formula  space group  system  method  remark  result
orthorhombic SiS2  Ibam  -  DFT-LDA  -  hole mass (harmonic mean over directions) 1.449 m_e
Sn2HfSiO8  Cmm2, orthorhombic  -  DFT (PBE)  -  hole mass (harmonic mean over directions) 1.646 m_e
ScInAl2O6  R3, rhombohedral  -  mBJ  -  hole mass (harmonic mean over directions) 2.946 m_e
Sr2HfSnO6  P4/m, tetragonal  -  PBE+U  -  hole mass (harmonic mean over directions) 1.134 m_e
YScAl2O6  P-3m1, trigonal  +0.5% biaxial strain parallel to (10-10)  DFT (PBE)  -  hole mass (harmonic mean over directions) 1.208 m_e; energy relative to the unstrained cell 0.433 meV/atom; mean in-plane stress, positive in tension 1.438 GPa
Ta2O5  Pmm2, orthorhombic  -  DFT (PBEsol)  -  hole mass (harmonic mean over directions) 1.784 m_e
ordered In1.5Ga0.5O3  R3, rhombohedral  +1.2% biaxial strain parallel to (11-20)  DFT (PBEsol)  doubtful  hole mass (harmonic mean over directions) 3.010 m_e
Na2Ge2Cl3Br3  P-4m2, tetragonal  -  DFT (PBEsol)  doubtful: the gap is so narrow that the bands may be inverted  hole mass (harmonic mean over directions) 0.021 m_e
WSe2  -  nanosheet, -0.5% in-plane biaxial strain  DFT (PBEsol)  -  hole mass (harmonic mean over directions) 0.447 m_e; energy relative to the unstrained cell 0.782 meV/atom; mean in-plane stress, positive in tension -0.783 N/m
ordered Sn0.75Si0.25O2  R-3, rhombohedral  -  revPBE  -  hole mass (harmonic mean over directions) 2.255 m_e
In3GaSe3S  -  nanosheet, -1.5% in-plane biaxial strain  r2SCAN meta-GGA  doubtful  hole mass (harmonic mean over directions) 8.761 m_e
Ba2SrTi3O9  Pmm2, orthorhombic  shear strain of +1.5% between the [100] and [001] directions  DFT (PBE)  doubtful: the cells may differ in a second way, such as a distortion that only some of them made, so their differences needn't come from the stated change  hole mass (harmonic mean over directions) 1.282 m_e; energy relative to the unstrained cell 0.168 meV/atom; shear stress 0.953 GPa
Zr3N2O3  Cmc21  -2.25% biaxial strain in the (001) plane, other dimensions held  DFT (PBE)  doubtful  hole mass (harmonic mean over directions) 1.782 m_e
In3TeSeS  Cm, monoclinic  pressurized to 4.5 GPa  PBE+D3(BJ)  doubtful: the gap is so narrow that the bands may be inverted  hole mass (harmonic mean over directions) 0.305 m_e
PbHg2SeTe2  Imm2, orthorhombic  constrained to the PbCd2SeTe2 lattice  r2SCAN meta-GGA  doubtful  hole mass (harmonic mean over directions) 0.386 m_e
ordered Ge0.5Si0.5O2  P2_1, monoclinic  pressurized to 12 GPa  DFT (PBEsol)  -  hole mass (harmonic mean over directions) 1.587 m_e
Na2PbO2  C2/c, monoclinic  constrained to the Ag2PbO2 lattice  r2SCAN meta-GGA  doubtful  hole mass (harmonic mean over directions) 1.564 m_e
In2Ga3Sc3N8  Pm  -  r2SCAN meta-GGA  -  hole mass (harmonic mean over directions) 0.827 m_e
Ba2TiSnO6  P4/mmm, tetragonal  constrained to the Sr2TiSnO6 lattice  DFT (PBE)  doubtful  hole mass (harmonic mean over directions) 1.224 m_e
wurtzite AlN  P63mc  +1% uniaxial strain along [0001]  PBEsol+D3(BJ)  -  hole mass (harmonic mean over directions) 0.647 m_e
rocksalt MgO  -  +3% (001) biaxial strain, out-of-plane dimension fixed  DFT (PBE)  -  hole mass (harmonic mean over directions) 0.821 m_e; energy relative to the unstrained cell 17.27 meV/atom; mean in-plane stress, positive in tension 8.869 GPa
Li2TaNbO6  R-3, rhombohedral  -  DFT (PBE)  -  hole mass (harmonic mean over directions) 1.849 m_e; shear modulus (Hill average) 98.52 GPa; Young's modulus (Hill average) 240.5 GPa; elastic constant C11 264.6 GPa; elastic constant C12 50.41 GPa
Cu2AlGaO4  P-3m1  -  DFT (PBE)  doubtful  hole mass (harmonic mean over directions) 4.149 m_e
ordered MoS0.5Se1.5  P-6m2, hexagonal  -1% biaxial strain parallel to (0001)  DFT (PBEsol)  -  hole mass (harmonic mean over directions) 1.216 m_e
SnSi6C7  R3m, rhombohedral  -  GFN1-xTB (tight binding)  -  hole mass (harmonic mean over directions) 1.690 m_e
cubic perovskite CsCdF3  -  -0.8% biaxial strain parallel to (001)  DFT (PBEsol)  doubtful  hole mass (harmonic mean over directions) 0.975 m_e
Pb3ZrTi2O9  Cmmm, orthorhombic  pressurized to 2.5 GPa  r2SCAN meta-GGA  doubtful  hole mass (harmonic mean over directions) 0.497 m_e
3R-MoSSe  -  +1% biaxial strain parallel to (0001)  PBE+D3(BJ)  -  hole mass (harmonic mean over directions) 0.715 m_e; energy relative to the unstrained cell 2.619 meV/atom; mean in-plane stress, positive in tension 2.401 GPa
MnSiN2  Pna2_1, orthorhombic  -  mBJ  -  hole mass (harmonic mean over directions) 1.545 m_e; largest spin moment on one atom 4.120 μB
Sr2TiSnO6  P4/m  -2.25% biaxial strain in the (110) plane  rev-vdW-DF2  -  hole mass (harmonic mean over directions) 1.132 m_e
Al2O3  R-3, rhombohedral  +2% [0001] uniaxial strain, lateral dimensions fixed  PBE+D3(BJ)  -  hole mass (harmonic mean over directions) 2.178 m_e; energy relative to the unstrained cell 3.749 meV/atom; uniaxial stress, positive in tension 6.566 GPa
W3MoSe4Te4  Pm, monoclinic  +1.2% [100] uniaxial strain  DFT-LDA  -  hole mass (harmonic mean over directions) 1.175 m_e